At the r2SCAN+rVV10 level, ScCsSe2 (0001) in P63/mmc, #194 shows a surface formation energy of 0.55 J/m².
According to r2SCAN+D4, cupric telluride (10-17) in R-3m, #166 has a surface formation energy of 0.38 J/m².
At the r2SCAN level, the (021) surface of Mg2TaBO6 in Pnma shows a surface formation energy of 1.18 J/m².
According to r2SCAN, Ga2Ni (100) in Im-3m, #229 (no spin) (remark: perhaps lowered by a distortion) has a surface formation energy of 1.08 J/m².
At the r2SCAN level, Tm2BaO4 (001) in Pnma, #62 shows a surface formation energy of 1.00 J/m².
According to PBEsol, the (111) surface of Na7O2(PO4) in Cm has a surface formation energy of 0.37 J/m².
At the r2SCAN level, CoLaGe (001) in P4/nmm, #129 (no spin) shows a surface formation energy of 0.39 J/m².
According to r2SCAN, the (014) surface of Ti4Ge3Si in P21/m has a surface formation energy of 1.23 J/m².
According to r2SCAN+rVV10, the (102) surface of CdBeTe2 in I-42d has a surface formation energy of 0.45 J/m².
According to r2SCAN, the (100) surface of P2O5 in Fdd2 has a surface formation energy of 0.87 J/m².
At the r2SCAN level, the (001) surface of Sc4TiTaC5 in C2 shows a surface formation energy of 1.93 J/m².
At the PBEsol level, the (11-20) surface of W2Co3Ge in P63/mmc (no spin) shows a surface formation energy of 2.75 J/m².
At the r2SCAN+rVV10 level, thallium gallium ditelluride (100) in I4/mcm, #140 shows a surface formation energy of 0.32 J/m².
According to r2SCAN, the (150) surface of Ti2AuN in Cmcm has a surface formation energy of 1.76 J/m².
According to r2SCAN, the (112) surface of Mg2WPt9 in P4/mmm has a surface formation energy of 1.95 J/m².
At the r2SCAN level, AlTa3C (130) in Cmcm, #63 shows a surface formation energy of 2.32 J/m².
According to r2SCAN, ordered Hf0.75Zr0.25O2 (1-11) in P1, #1 has a surface formation energy of 1.42 J/m².
At the r2SCAN+rVV10 level, Re2W3Ta2Sc2 (10-13) in P-3m1, #164 shows a surface formation energy of 3.17 J/m².
At the r2SCAN level, the (10-12) surface of Ti2Be3Ga in P63/mmc shows a surface formation energy of 2.29 J/m².
According to r2SCAN, perovskite strontium tin oxide (012) in Pnma, #62 has a surface formation energy of 1.51 J/m².
At the r2SCAN level, Bi2Ba2O5 (100) in P21/c, #14 shows a surface formation energy of 0.31 J/m².
At the r2SCAN level, Re5WZr3 (10-10) in R-3m, #166 shows a surface formation energy of 3.06 J/m².
At the r2SCAN level, cubic silver orthomolybdate (311) shows a surface formation energy of 0.50 J/m².
At the r2SCAN level, half-Heusler FeTiSb (110) shows a surface formation energy of 1.52 J/m².
At the r2SCAN+rVV10 level, BSF (10-13) in P3c1, #158 (remark: may be polar) shows a surface formation energy of 0.33 J/m².
At the r2SCAN+rVV10 level, ordered CdTe0.125S1.875 (10-14) in R3, #146 shows a surface formation energy of 0.65 J/m².
At the PBEsol level, the (110) surface of TiTaCo in I4mm shows a surface formation energy of 2.59 J/m².
At the r2SCAN level, Mo3Ti2HfC6 (11-22) in P63/mcm, #193 shows a surface formation energy of 2.69 J/m².
According to r2SCAN, Ni3Mn2La (130) in Cmmm, #65 has a surface formation energy of 1.55 J/m².
At the r2SCAN level, GaBe2GeSiN5 (111) in C2221, #20 (remark: may be polar) shows a surface formation energy of 2.60 J/m².
According to r2SCAN+rVV10, Ta3MnS6 (0001) in P6322, #182 has a surface formation energy of 0.80 J/m².
According to r2SCAN, AlZrPt2 (20-23) in P63/mmc, #194 has a surface formation energy of 2.07 J/m².